Computed values

1. NbMo2Se2Te4 in P3m1, trigonal, -4.5% (0001) biaxial strain: optB88-vdW computed band gap 0.0 eV
2. InGa2Al3As4Bi2 in Cm: PBEsol volume per atom 26 Å³/atom